When Pb-site Sr (SrPb) in TiZrPb2O6 [R3m] (site 3a, first shell 9 × O at 2.77 Å on average, μi = μi(elemental)) is calculated with rev-vdW-DF2 with HSE06 band edges (remark: a lower state may be missing; not checked against measurements), the formation energy (EF = Eg/2) is -4.23 eV and the equilibrium charge state for a mid-gap Fermi level is 0.00 e.

When Sb-site Br (BrSb) in ordered AlSb0.125As0.875 [F-43m] (ordered alloy, elemental reference states for all atomic chemical potentials) is calculated with HSE06 (remark: not checked against measurements), the formation energy (EF = Eg/2) is 0.33 eV, the equilibrium charge state for a mid-gap Fermi level is 2 e, the defect formation energy of the +2 charge state for EF at the valence band edge is -1.33 eV and the defect formation energy of the 0 charge state for EF at the valence band edge is 1.40 eV.